* Mo$_6$NbTa$_5$ in No. 71, (001) slab, 6.8 Å film: HSE06 hybrid DFT work function φ 4.80 eV
* Ag$_3$Sn, (100) slab, about 9 Å thick ({11-20} on the underlying hexagonal axes), with Cu for the outermost Ag: r2SCAN meta-GGA work function φ 4.40 eV
* Mg$_4$MnPd$_5$ in No. 123, (110) slab, 6.4 Å film: HSE06 hybrid DFT (remark: not the ground state) work function φ 4.04 eV
* GeSbV in No. 129, (100) slab, 5.4 Å film: HSE06 hybrid DFT (remark: doubtful) work function φ 4.32 eV
* B$_3$W$_2$ in No. 44, (100) slab, 6.1 Å film: r2SCAN meta-GGA work function φ 5.12 eV
* Rh$_3$V in No. 194, (0001) slab, 10.7 Å film: OFR2 work function φ 4.98 eV
* AgS2 in Pa-3, (001) surface, 9.2 Å film: r2SCAN meta-GGA work function φ 5.25 eV
* CN$_2$Sc$_6$ in No. 12, (100) slab, 6.9 Å film: HSEsol work function φ 2.54 eV
* AuCo$_8$ in No. 139, (001) slab, 7.1 Å film: HISS (remark: doubtful: the run may have ended in a false, metastable or unconverged electronic or spin state) work function φ 4.24 eV
* Pt4NiCu4, (001) film, about 7 Å thick (on the ordered crystal's own axes), with Li for the outermost Cu: r2SCAN meta-GGA work function φ 4.20 eV
* InPtY$_2$ in No. 123, (110) slab, 5.0 Å film: optB88-vdW work function φ 2.79 eV
* GaRhZn$_2$ in No. 11, (010) slab, 6.2 Å film: TM work function φ 4.60 eV
* Fe$_2$MnNi in No. 99, (110) slab, 5.2 Å film: HISS (remark: doubtful) work function φ 4.32 eV
* Y2ZnIn in Fm-3m, (110) surface, 5.1 Å film: GGA-PBEsol work function φ 3.51 eV
* MnPt$_7$Si$_2$ in No. 139, (100) slab, 3.9 Å film: GGA-PBEsol (remark: not the ground state) work function φ 5.24 eV
* Au$_3$In$_3$Sn in No. 148, (10-11) slab, 13.1 Å film: HSE06 hybrid DFT work function φ 4.19 eV
* In3SnBi in C2/m, (100) surface, 11.4 Å film: r2SCAN meta-GGA work function φ 4.05 eV
* Ni4AgAl5 in P4/mmm, (110) surface, 8.1 Å film: HSE06 hybrid DFT work function φ 4.71 eV
* Nb6CN2, (10-10) film, about 9 Å thick (on the ordered crystal's own axes), with Ti for the outermost Nb: HSE06 hybrid DFT work function φ 2.91 eV
* CoGe$_2$Hf$_2$ in No. 127, (100) slab, 12.4 Å film: GGA-PBEsol work function φ 3.84 eV
* Al$_2$LaY in No. 123, (110) slab, 10.3 Å film: r2SCAN meta-GGA work function φ 2.93 eV
* Cu$_8$Sb in No. 139, (110) slab, 11.0 Å film: r2SCAN+SOC work function φ 4.56 eV
* MoZr$_5$ in No. 123, (101) slab, 6.4 Å film: HSE06 hybrid DFT work function φ 3.40 eV
* Au$_3$GaSn in No. 11, (010) slab, 8.4 Å film: r2SCAN-L work function φ 4.55 eV